First-principles data

## monoclinic hafnium oxide, complex formed by Y on the Hf site and Nb on the Hf site, charge +1, spin 1/2, about C1 symmetry, nucleus: Hf with 7 O at 2.06 to 2.18 Å, 2.16 Å from the atom with the most spin
r2SCAN on HSE06 geometries results
net spin on the atom (in its Voronoi cell): -0.015 electrons